Simulation summary

Crystal	Symmetry	Functional	Formation energy [eV atom⁻¹]
Ta3NbRu2	Amm2	r2SCAN	-0.3